DFT results

Q: What does GGA-PBEsol give for ReRuFeAl (F4̄3m)?
A: The elastic modulus C12 is 255.6 GPa, the elastic modulus C44 is 115.9 GPa, the largest atomic spin magnetic moment is 1.465 μB and the Hill-averaged Poisson ratio is 0.415.